{"compound": "dysprosium chromite (DyCrO₃)", "space_group": "Pnma, #62", "method": "r²SCAN+U", "rms displacement along one axis at 0 K (Dy) [Å]": 0.030, "rms displacement along one axis at 0 K (Cr) [Å]": 0.034, "rms displacement along one axis at 0 K (O) [Å]": 0.052}
{"compound": "LaZn₃N₃", "space_group": "P6₃/mmc, #194", "method": "r²SCAN", "rms displacement along one axis at 0 K (La) [Å]": 0.033, "rms displacement along one axis at 0 K (Zn) [Å]": 0.045, "rms displacement along one axis at 0 K (N) [Å]": 0.056}
{"compound": "BiRuO₄", "space_group": "C2/c, #15", "method": "r²SCAN", "rms displacement along one axis at 0 K (Bi) [Å]": 0.032, "rms displacement along one axis at 0 K (Ru) [Å]": 0.030, "rms displacement along one axis at 0 K (O) [Å]": 0.057}
{"compound": "LiSiBO₄", "space_group": "I4̄, #82", "method": "r²SCAN", "rms displacement along one axis at 0 K (Li) [Å]": 0.086, "rms displacement along one axis at 0 K (Si) [Å]": 0.039, "rms displacement along one axis at 0 K (B) [Å]": 0.050, "rms displacement along one axis at 0 K (O) [Å]": 0.052}
{"compound": "CaRhF₆", "space_group": "R3̄, #148", "method": "r²SCAN", "rms displacement along one axis at 0 K (Ca) [Å]": 0.055, "rms displacement along one axis at 0 K (Rh) [Å]": 0.039, "rms displacement along one axis at 0 K (F) [Å]": 0.072}
{"compound": "Na₆CoS₄", "space_group": "P6₃mc, #186", "method": "r²SCAN", "rms displacement along one axis at 0 K (Na) [Å]": 0.073, "rms displacement along one axis at 0 K (Co) [Å]": 0.047, "rms displacement along one axis at 0 K (S) [Å]": 0.058}
{"compound": "MgCd₃Te₄", "space_group": "Amm2, #38", "method": "r²SCAN+rVV10", "rms displacement along one axis at 0 K (Mg) [Å]": 0.064, "rms displacement along one axis at 0 K (Cd) [Å]": 0.049, "rms displacement along one axis at 0 K (Te) [Å]": 0.043}
{"compound": "SrB2S4", "space_group": "P21/c", "method": "r²SCAN", "rms displacement along one axis at 0 K (Sr) [Å]": 0.048, "rms displacement along one axis at 0 K (B) [Å]": 0.058, "rms displacement along one axis at 0 K (S) [Å]": 0.051}
{"compound": "columbite-(Mn) (manganese niobate)", "method": "r²SCAN+U", "rms displacement along one axis at 0 K (Mn) [Å]": 0.044, "rms displacement along one axis at 0 K (Nb) [Å]": 0.033, "rms displacement along one axis at 0 K (O) [Å]": 0.056}
{"compound": "HfSi₂O₆", "space_group": "C2/c, #15", "method": "r²SCAN", "rms displacement along one axis at 0 K (Hf) [Å]": 0.028, "rms displacement along one axis at 0 K (Si) [Å]": 0.041, "rms displacement along one axis at 0 K (O) [Å]": 0.056}
{"compound": "CaAlSiO₄F", "space_group": "C2/c, #15", "method": "r²SCAN", "rms displacement along one axis at 0 K (Ca) [Å]": 0.050, "rms displacement along one axis at 0 K (Al) [Å]": 0.042, "rms displacement along one axis at 0 K (Si) [Å]": 0.039, "rms displacement along one axis at 0 K (O) [Å]": 0.053, "rms displacement along one axis at 0 K (F) [Å]": 0.054}
{"compound": "Ba₃PdAl₁₀O₂₀", "space_group": "C2/m, #12", "method": "r²SCAN", "rms displacement along one axis at 0 K (Ba) [Å]": 0.038, "rms displacement along one axis at 0 K (Pd) [Å]": 0.028, "rms displacement along one axis at 0 K (Al) [Å]": 0.043, "rms displacement along one axis at 0 K (O) [Å]": 0.055}
{"compound": "β-Mg3As2", "space_group": "P-3m1", "method": "r²SCAN", "rms displacement along one axis at 0 K (Mg) [Å]": 0.063, "rms displacement along one axis at 0 K (As) [Å]": 0.044}
{"compound": "NiCu₃", "space_group": "Pm3̄m, #221", "method": "r²SCAN", "rms displacement along one axis at 0 K (Ni) [Å]": 0.041, "rms displacement along one axis at 0 K (Cu) [Å]": 0.041}
{"compound": "AgZnF₄", "space_group": "P2₁/c, #14", "method": "r²SCAN", "rms displacement along one axis at 0 K (Ag) [Å]": 0.040, "rms displacement along one axis at 0 K (Zn) [Å]": 0.043, "rms displacement along one axis at 0 K (F) [Å]": 0.068}
{"compound": "high-temperature clinoenstatite (magnesium metasilicate)", "space_group": "C2/c, #15", "method": "r²SCAN", "rms displacement along one axis at 0 K (Mg) [Å]": 0.050, "rms displacement along one axis at 0 K (Si) [Å]": 0.040, "rms displacement along one axis at 0 K (O) [Å]": 0.054}
{"compound": "CaYAgTe₂Se", "space_group": "Cmcm, #63", "method": "r²SCAN+rVV10", "rms displacement along one axis at 0 K (Ag) [Å]": 0.047, "rms displacement along one axis at 0 K (Ca) [Å]": 0.063, "rms displacement along one axis at 0 K (Y) [Å]": 0.042, "rms displacement along one axis at 0 K (Te) [Å]": 0.040, "rms displacement along one axis at 0 K (Se) [Å]": 0.044}
{"compound": "BaMn₂Bi₂", "space_group": "I4/mmm, #139", "method": "r²SCAN+rVV10", "rms displacement along one axis at 0 K (Ba) [Å]": 0.046, "rms displacement along one axis at 0 K (Mn) [Å]": 0.051, "rms displacement along one axis at 0 K (Bi) [Å]": 0.037}
{"compound": "Ba₃Si₄", "space_group": "P4₂/mnm, #136", "method": "r²SCAN", "rms displacement along one axis at 0 K (Ba) [Å]": 0.042, "rms displacement along one axis at 0 K (Si) [Å]": 0.058}
{"compound": "lithium oxide (Li₂O)", "space_group": "P4₂/mnm, #136", "method": "r²SCAN", "rms displacement along one axis at 0 K (Li) [Å]": 0.081, "rms displacement along one axis at 0 K (O) [Å]": 0.059}
{"compound": "Ba5Sb2O2", "space_group": "P4/mmm", "method": "r²SCAN+rVV10", "rms displacement along one axis at 0 K (Ba) [Å]": 0.044, "rms displacement along one axis at 0 K (Sb) [Å]": 0.044, "rms displacement along one axis at 0 K (O) [Å]": 0.069}
{"compound": "Ba₃YFe₂O₉", "space_group": "P3m1, #156", "method": "r²SCAN+U", "rms displacement along one axis at 0 K (Ba) [Å]": 0.038, "rms displacement along one axis at 0 K (Y) [Å]": 0.033, "rms displacement along one axis at 0 K (Fe) [Å]": 0.036, "rms displacement along one axis at 0 K (O) [Å]": 0.061}
{"compound": "K₃BaCu₇S₆", "space_group": "C2/m, #12", "method": "r²SCAN", "rms displacement along one axis at 0 K (K) [Å]": 0.062, "rms displacement along one axis at 0 K (Ba) [Å]": 0.043, "rms displacement along one axis at 0 K (Cu) [Å]": 0.052, "rms displacement along one axis at 0 K (S) [Å]": 0.054}
{"compound": "HgBeTe₂", "space_group": "Pna2₁, #33", "method": "r²SCAN+rVV10", "rms displacement along one axis at 0 K (Hg) [Å]": 0.043, "rms displacement along one axis at 0 K (Be) [Å]": 0.072, "rms displacement along one axis at 0 K (Te) [Å]": 0.039}
{"compound": "Mg₄TiN₄", "space_group": "P1̄, #2", "method": "r²SCAN", "rms displacement along one axis at 0 K (Mg) [Å]": 0.050, "rms displacement along one axis at 0 K (Ti) [Å]": 0.036, "rms displacement along one axis at 0 K (N) [Å]": 0.054}
{"compound": "Gd₂OSe₂", "space_group": "Pnma, #62", "method": "r²SCAN", "rms displacement along one axis at 0 K (Gd) [Å]": 0.034, "rms displacement along one axis at 0 K (O) [Å]": 0.055, "rms displacement along one axis at 0 K (Se) [Å]": 0.042}
{"compound": "KCdAu₃(CN)₆", "space_group": "P312, #149", "method": "r²SCAN", "rms displacement along one axis at 0 K (K) [Å]": 0.069, "rms displacement along one axis at 0 K (Cd) [Å]": 0.045, "rms displacement along one axis at 0 K (Au) [Å]": 0.046, "rms displacement along one axis at 0 K (C) [Å]": 0.072, "rms displacement along one axis at 0 K (N) [Å]": 0.080}
{"compound": "CoCrF₆", "space_group": "P1̄, #2", "method": "r²SCAN+U", "rms displacement along one axis at 0 K (Co) [Å]": 0.038, "rms displacement along one axis at 0 K (Cr) [Å]": 0.038, "rms displacement along one axis at 0 K (F) [Å]": 0.061}
{"compound": "Ag₆PdF₁₂", "space_group": "R3̄, #148", "method": "r²SCAN", "rms displacement along one axis at 0 K (Ag) [Å]": 0.046, "rms displacement along one axis at 0 K (Pd) [Å]": 0.037, "rms displacement along one axis at 0 K (F) [Å]": 0.076}
{"compound": "MgZnSnO₄", "space_group": "Imma, #74", "method": "r²SCAN", "rms displacement along one axis at 0 K (Mg) [Å]": 0.049, "rms displacement along one axis at 0 K (Zn) [Å]": 0.041, "rms displacement along one axis at 0 K (Sn) [Å]": 0.030, "rms displacement along one axis at 0 K (O) [Å]": 0.051}
{"compound": "Sr₂Fe₂OS₂F₂", "space_group": "I4/mmm, #139", "method": "r²SCAN", "rms displacement along one axis at 0 K (Sr) [Å]": 0.042, "rms displacement along one axis at 0 K (Fe) [Å]": 0.049, "rms displacement along one axis at 0 K (O) [Å]": 0.064, "rms displacement along one axis at 0 K (S) [Å]": 0.053, "rms displacement along one axis at 0 K (F) [Å]": 0.061}
{"compound": "SrZnMn(PO₄)₂", "space_group": "P1̄, #2", "method": "r²SCAN+U", "rms displacement along one axis at 0 K (Sr) [Å]": 0.043, "rms displacement along one axis at 0 K (Zn) [Å]": 0.045, "rms displacement along one axis at 0 K (Mn) [Å]": 0.045, "rms displacement along one axis at 0 K (P) [Å]": 0.041, "rms displacement along one axis at 0 K (O) [Å]": 0.059}